Simulation summary

transition-state theory on r2SCAN+rVV10 run on amorphous HfO₂ with 6.7×10¹⁴ OH/cm², reaction O-H* + MoO2Cl2 → O-MoO2Cl* + HCl at a full inhibitor layer of trimethoxy(propyl)silane (bound by Si(nPr)(OMe)3 + H* → SiC5H13O2* + CH4O; 2.5 per nm²), less one molecule per cell,, 1.19 nm² periodic slab, gas held at 10 Pa (remark: not checked against measurements; an unconfirmed saddle; one patch of a glass that a learned potential made; with estimated vibrations) finished: Arrhenius activation energy of the reaction from the adsorbed state (400 °C) = 0.83 eV, log10 of the prefactor of the reaction from the adsorbed state in s⁻¹ (400 °C) = 13.2, log10 of the rate constant of the reaction from the adsorbed state in s⁻¹ (400 °C) = 7.0, log10 of the reverse rate constant in s⁻¹ (400 °C) = 11.3, log10 of the reaction probability per collision (400 °C) = 0.0
transition-state theory on optB88-vdW//r2SCAN+rVV10 run on amorphous Al₂O₃ with 7.2×10¹⁴ OH/cm², reaction Ru(dmbd)(CO)3 → Ru(dmbd)(CO)2* + CO (Ru(dmbd)(CO)3 = tricarbonyl(2,3-dimethylbutadiene)ruthenium), 1.11 nm² periodic slab, gas held at 10 Pa (remark: r2SCAN+rVV10 missed its lab check on sticking probabilities; one patch of a glass that a learned potential made; the slab has a lower form) finished: Arrhenius activation energy of the reaction from the adsorbed state (250 °C) = 1.50 eV, log10 of the rate constant of the reaction from the adsorbed state in s⁻¹ (250 °C) = -1.7, log10 of the reverse rate constant in s⁻¹ (250 °C) = 7.5, log10 of the reaction probability per collision (250 °C) = -10.1
transition-state theory on HSE06-D3(BJ)//r2SCAN+rVV10 run on amorphous SiO₂ with 4.1×10¹⁴ OH/cm², reaction O-H* + Ru(acac)3 → O-Ru(acac)2* + Hacac (Ru(acac)3 = tris(acetylacetonato)ruthenium) at a full inhibitor layer of (dimethylamino)trimethylsilane (bound by SiMe3(NMe2) + H* → SiC3H9* + C2H7N; 2.8 per nm²), less one molecule per cell,, 1.45 nm² periodic slab, gas held at 10 Pa (remark: not checked against measurements; crowded by its periodic images; from a constrained structure, not a true saddle; one patch of a glass that a learned potential made; the slab has a lower form; the top may be a constrained point on the way into the layer; with estimated vibrations) finished: Arrhenius activation energy of the reaction from the adsorbed state (250 °C) = 2.07 eV, log10 of the rate constant of the reaction from the adsorbed state in s⁻¹ (250 °C) = -9.4
transition-state theory on optB88-vdW//r2SCAN+rVV10 run on hydroxylated monoclinic ZrO2(-111), with 4.5 bridging OH per nm², reaction O-H* + Ru(tmm)(CO)3 → O-Ru(CO)3(tmm·H)* (Ru(tmm)(CO)3 = tricarbonyl(trimethylenemethane)ruthenium) at a full inhibitor layer of trimethoxy(propyl)silane (bound by Si(nPr)(OMe)3 + H* → SiC5H13O2* + CH4O; 2.3 per nm²), 1.33 nm² cell, gas at 10 Pa (remark: not checked against measurements; from a constrained structure, not a true saddle; with estimated vibrations) finished: Arrhenius activation energy of the reaction from the adsorbed state (250 °C) = 3.60 eV, log10 of the rate constant of the reaction from the adsorbed state in s⁻¹ (250 °C) = -21.4, log10 of the reaction probability per collision (250 °C) = -34.5
transition-state theory on rev-vdW-DF2//r2SCAN+rVV10 run on clean (100)-oriented TiN surface, reaction Ru(EtCp)(dmpd) → Ru(dmpd)* + EtCp* (Ru(EtCp)(dmpd) = (2,4-dimethylpentadienyl)(ethylcyclopentadienyl)ruthenium) at a full inhibitor layer of pyridine (bound by pyridine → C5H4N* + ½ H2; 4.5 per nm²), less one molecule per cell,, 1.78 nm² periodic slab, gas held at 10 Pa (remark: not checked against measurements; from a constrained structure, not a true saddle; its electronic state is in doubt; with estimated vibrations) finished: Arrhenius activation energy of the reaction from the adsorbed state (250 °C) = 6.36 eV, log10 of the rate constant of the reaction from the adsorbed state in s⁻¹ (250 °C) = -47.4
transition-state theory on optB88-vdW//r2SCAN+rVV10 run on amorphous TiO₂ with 4.1×10¹⁴ OH/cm², reaction [C5H13O2Si]* + Ru(tmm)(CO)3 → [C5H13O2Si]Ru(tmm)(CO)2* + CO (Ru(tmm)(CO)3 = tricarbonyl(trimethylenemethane)ruthenium) at a full inhibitor layer of trimethoxy(propyl)silane (bound by Si(nPr)(OMe)3 + H* → SiC5H13O2* + CH4O; 2.0 per nm²), 1.46 nm² periodic slab, gas held at 10 Pa (remark: not checked against measurements; an unconfirmed saddle; one patch of a glass that a learned potential made; with estimated vibrations) finished: Arrhenius activation energy of the reaction from the adsorbed state (250 °C) = 1.58 eV, log10 of the rate constant of the reaction from the adsorbed state in s⁻¹ (250 °C) = -2.5, log10 of the reverse rate constant in s⁻¹ (250 °C) = 9.7, log10 of the reaction probability per collision (250 °C) = -12.7
transition-state theory on r2SCAN+rVV10 run on bare Ru(0001) surface, reaction Ti(NMe2)4 → C8H23N4Ti* + H* (by C-H scission; Ti(NMe2)4 = tetrakis(dimethylamido)titanium) at a full inhibitor layer of butanethiol (bound by BuSH → C4H9S* + ½ H2; 5.7 per nm²), 1.57 nm² periodic slab, gas held at 10 Pa (remark: not checked against measurements; a surface atom is drawn up, over an unknown barrier; from a constrained structure, not a true saddle; with estimated vibrations) finished: Arrhenius activation energy of the reaction from the adsorbed state (250 °C) = 5.00 eV, log10 of the prefactor of the reaction from the adsorbed state in s⁻¹ (250 °C) = 8.1, log10 of the rate constant of the reaction from the adsorbed state in s⁻¹ (250 °C) = -40.0, log10 of the reaction probability per collision (250 °C) = -54.0
transition-state theory on optB88-vdW//r2SCAN+rVV10 run on bare Cu(100) surface, reaction HfCl4 → HfCl3* + Cl* at a full inhibitor layer of (dimethylamino)trimethylsilane (bound by SiMe3(NMe2) → SiC5H14N* + ½ H2; 2.0 per nm²), 1.01 nm² periodic slab, gas held at 10 Pa (remark: not checked against measurements; from a constrained structure, not a true saddle; the inhibitors move aside, over an unknown barrier; the top may be a constrained point on the way into the layer; with estimated vibrations) finished: Arrhenius activation energy of the reaction from the adsorbed state (250 °C) = 1.20 eV, log10 of the rate constant of the reaction from the adsorbed state in s⁻¹ (250 °C) = 1.9, log10 of the reverse rate constant in s⁻¹ (250 °C) = 3.3, log10 of the forward rate per site in s⁻¹, ignoring the reverse reaction (250 °C) = -1.3
transition-state theory on HSE06-D3(BJ)//r2SCAN+rVV10 run on a-Si₃N₄ with 4.3 NH₂/nm² and 4.3 NH/nm², reaction Ru(dmbd)(CO)3 → RuC9H10O3(NH2)* (in which the surface's Si-N bond parts, with what it took from the surface in brackets; Ru(dmbd)(CO)3 = tricarbonyl(2,3-dimethylbutadiene)ruthenium) at a full inhibitor layer of acetic acid (bound by AcOH + NH2* → C2H3O2* + NH3; 4.3 per nm²), 1.16 nm² periodic slab, gas held at 10 Pa (remark: not checked against measurements; its edge-sharing tetrahedra may be unusually reactive; one patch of a glass that a learned potential made; the slab has a lower form; with estimated vibrations) finished: Arrhenius activation energy of the reaction from the adsorbed state (250 °C) = 1.65 eV, log10 of the rate constant of the reaction from the adsorbed state in s⁻¹ (250 °C) = -4.8, log10 of the reverse rate constant in s⁻¹ (250 °C) = -2.4, log10 of the reaction probability per collision (250 °C) = -17.6
transition-state theory on optB88-vdW//r2SCAN+rVV10 run on Co native oxide surface model: wurtzite CoO(0001), 5.7 OH/nm², all bridging, reaction Ru(EtCp)2 → C14H17Ru* + H* (by C-H scission, and then H2O leaves to the gas; Ru(EtCp)2 = bis(ethylcyclopentadienyl)ruthenium) at a full inhibitor layer of acetic acid (bound by AcOH + OH* → C2H3O2* + H2O; 5.7 per nm²), less one molecule per cell,, 1.40 nm² periodic slab, gas held at 10 Pa (remark: not checked against measurements; this method nearly closes the oxide's gap; with estimated vibrations) finished: Arrhenius activation energy of the reaction from the adsorbed state (250 °C) = 1.52 eV, log10 of the rate constant of the reaction from the adsorbed state in s⁻¹ (250 °C) = -1.9, log10 of the reverse rate constant in s⁻¹ (250 °C) = 12.0, Arrhenius activation energy of desorption of the gaseous product (250 °C) = 1.09 eV, log10 of the rate constant of desorption of the gaseous product in s⁻¹ (250 °C) = 6.6, log10 of the reaction probability per collision (250 °C) = -17.0
transition-state theory on r2SCAN+rVV10 run on bare Mo(110) surface, reaction [C4H10O3P]* + Ru(tmm)(CO)3 → [C4H10O3P]Ru(tmm)(CO)2* + CO (Ru(tmm)(CO)3 = tricarbonyl(trimethylenemethane)ruthenium) at a full inhibitor layer of butylphosphonic acid (bound by BuPO3H2 → PC4H10O3* + ½ H2; 5.9 per nm²), 1.54 nm² periodic slab, gas held at 10 Pa (remark: not checked against measurements; from a constrained structure, not a true saddle; with estimated vibrations) finished: Arrhenius activation energy of the reaction from the adsorbed state (250 °C) = 7.44 eV, log10 of the prefactor of the reaction from the adsorbed state in s⁻¹ (250 °C) = 10.8, log10 of the rate constant of the reaction from the adsorbed state in s⁻¹ (250 °C) = -60.8, log10 of the reaction probability per collision (250 °C) = -75.9
transition-state theory on optB88-vdW//r2SCAN+rVV10 run on Cu₂O(100) with bridging OH at an areal density of 5.6/nm², standing in for copper's native oxide, reaction O-H* + Hf(NMe2)4 → O-Hf(NMe2)3* + HNMe2 (Hf(NMe2)4 = tetrakis(dimethylamido)hafnium) at a full inhibitor layer of bis(dimethylamino)dimethylsilane (bound by SiMe2(NMe2)2 + H* → SiC4H12N* + C2H7N; 1.4 per nm²), less one molecule per cell,, 1.43 nm² periodic slab, gas held at 10 Pa (remark: not checked against measurements; an unconfirmed saddle; with estimated vibrations) finished: Arrhenius activation energy of the reaction from the adsorbed state (250 °C) = 0.16 eV, log10 of the rate constant of the reaction from the adsorbed state in s⁻¹ (250 °C) = 11.6, log10 of the reverse rate constant in s⁻¹ (250 °C) = 4.6, log10 of the reaction probability per collision (250 °C) = 0.0